We ran transition-state theory on r2SCAN+rVV10 on the reaction O-H* + Ru(acac)2(CO)2 → O-Ru(acac)(CO)2* + Hacac (Ru(acac)2(CO)2 = bis(acetylacetonato)dicarbonylruthenium) at a full inhibitor layer of bis(dimethylamino)dimethylsilane (bound by SiMe2(NMe2)2 + H* → SiC4H12N* + C2H7N; 2.1 per nm²) on amorphous SiO2 surface with an OH density of 4.1 nm⁻² (1.45 nm² slab cell, gas phase at 10 Pa) (remark: not checked against measurements; a structure isn't fully relaxed; from a constrained structure, not a true saddle; one patch of a glass that a learned potential made; the slab has a lower form; the top may be a constrained point on the way into the layer; with estimated vibrations) and found that its log10 of the net rate per site in s⁻¹ at 150 °C, ignoring competing reactions is -23.5, its log10 of the net rate per site in s⁻¹ at 250 °C, ignoring competing reactions is -19.8 and its log10 of the net rate per site in s⁻¹ at 350 °C, ignoring competing reactions is -17.2.
When the reaction [CHO2]* + Hf(NMe2)4 → NMe2* + [CHO2]Hf(NMe2)3 (Hf(NMe2)4 = tetrakis(dimethylamido)hafnium) at a full inhibitor layer of HCOOH (bound by HCOOH + NH2* → CHO2* + NH3; 4.3 per nm²) on amorphous Si3N4 with surface densities of 4.3 NH2 and 4.3 NH per nm² (1.16 nm² slab cell, gas phase at 10 Pa) is calculated with transition-state theory on rev-vdW-DF2//r2SCAN+rVV10 (remark: not checked against measurements; an unconfirmed saddle; its edge-sharing tetrahedra may be unusually reactive; one patch of a glass that a learned potential made; other bonds change too; the slab has a lower form; with estimated vibrations), the log10 of the net rate per site in s⁻¹ at 150 °C, ignoring competing reactions is -6.2, the log10 of the net rate per site in s⁻¹ at 250 °C, ignoring competing reactions is -6.1 and the log10 of the net rate per site in s⁻¹ at 350 °C, ignoring competing reactions is -5.9.